Simulation summary

Compound  Case  Functional  Remark  Shortest Mo-Ru distance [Å]  Shortest Mo-Al distance [Å]  Shortest Mo-Mo distance [Å]  Expansion normal to the boundary, relative to the clean one [Å]
Mo occupying Al sites at a symmetric tilt boundary in CsCl-type RuAl (Σ = 5, boundary plane (210), tilt axis [001])  solute coverage 2.51 atoms/nm²  r²SCAN  the solute's site lies off the boundary plane  2.58  2.88  2.98  0.04